Calculated properties

At the rVV10 level, Hf$_{2}$S$_{10}$SnV$_{2}$ (space group P-3m1) (on the lattice of Hf2SnV2Se10) shows a density of states within about 0.4 eV of the Fermi level of 0.440 states/eV per atom, a spin polarisation near the Fermi level of 84.02 % and a largest spin moment on one atom of 1.300 μB.